First-principles data

NiP2Si (space group P-4m2, No. 115); PET-OMat-S (machine-learned potential); elastic constant C44 38.80 GPa; Poisson's ratio (Hill average) 0.369; longitudinal speed of sound in a polycrystal 6.341 km/s; transverse speed of sound in a polycrystal 2.892 km/s; elastic Debye temperature 377.5 K
IrTa (space group P4/mmm, No. 123); PET-MAD-S 1.6 (machine-learned potential); elastic constant C44 84.53 GPa; Poisson's ratio (Hill average) 0.327; longitudinal speed of sound in a polycrystal 4.134 km/s; transverse speed of sound in a polycrystal 2.096 km/s; elastic Debye temperature 277.9 K
LaPRu (space group P4/nmm, No. 129); MACE-MPA-0 (machine-learned potential) (remark: doubtful: it relaxed to a cell whose proportions differ from the given one's by over 8%); elastic constant C44 21.59 GPa; Poisson's ratio (Hill average) 0.253; longitudinal speed of sound in a polycrystal 3.863 km/s; transverse speed of sound in a polycrystal 2.222 km/s; elastic Debye temperature 263.6 K
Ag2CdSiS4 (space group I-42m); PET-OMat-S (machine-learned potential); elastic constant C44 23.35 GPa; Poisson's ratio (Hill average) 0.361; longitudinal speed of sound in a polycrystal 4.269 km/s; transverse speed of sound in a polycrystal 1.993 km/s; elastic Debye temperature 235.7 K
AsLu2Te (space group R-3m, No. 166); PET-MAD-S 1.6 (machine-learned potential); elastic constant C44 63.38 GPa; Poisson's ratio (Hill average) 0.253; longitudinal speed of sound in a polycrystal 3.882 km/s; transverse speed of sound in a polycrystal 2.232 km/s; elastic Debye temperature 253.0 K
BaMg2PtAu (space group I4mm); MACE-MPA-0 (machine-learned potential); elastic constant C44 24.50 GPa; Poisson's ratio (Hill average) 0.307; longitudinal speed of sound in a polycrystal 3.092 km/s; transverse speed of sound in a polycrystal 1.631 km/s; elastic Debye temperature 186.7 K
Cd2HgZnSe4 (space group P-4m2); PET-MAD-S 1.6 (machine-learned potential); elastic constant C44 25.81 GPa; Poisson's ratio (Hill average) 0.339; longitudinal speed of sound in a polycrystal 3.499 km/s; transverse speed of sound in a polycrystal 1.728 km/s; elastic Debye temperature 191.5 K
NaLi2YAs2 (space group P-3m1); MACE-MPA-0 (machine-learned potential); elastic constant C44 43.85 GPa; Poisson's ratio (Hill average) 0.199; longitudinal speed of sound in a polycrystal 5.138 km/s; transverse speed of sound in a polycrystal 3.151 km/s; elastic Debye temperature 385.9 K
Au2Ga2SrY (space group P-3m1, No. 164); MACE-MPA-0 (machine-learned potential); elastic constant C44 24.58 GPa; Poisson's ratio (Hill average) 0.273; longitudinal speed of sound in a polycrystal 3.366 km/s; transverse speed of sound in a polycrystal 1.881 km/s; elastic Debye temperature 217.7 K
Ti3Mo5 (space group P-4m2); PET-OMAD-S (machine-learned potential); elastic constant C44 43.25 GPa; Poisson's ratio (Hill average) 0.375; longitudinal speed of sound in a polycrystal 5.584 km/s; transverse speed of sound in a polycrystal 2.500 km/s; elastic Debye temperature 338.3 K
CaGa3La2 (space group P4/mmm, No. 123); SevenNet-0 (machine-learned potential); elastic constant C44 19.09 GPa; Poisson's ratio (Hill average) 0.369; longitudinal speed of sound in a polycrystal 3.321 km/s; transverse speed of sound in a polycrystal 1.511 km/s; elastic Debye temperature 170.6 K
Ta2WRh (space group Fm-3m); LDA; elastic constant C44 110.9 GPa; Poisson's ratio (Hill average) 0.333; longitudinal speed of sound in a polycrystal 4.936 km/s; transverse speed of sound in a polycrystal 2.470 km/s; elastic Debye temperature 328.8 K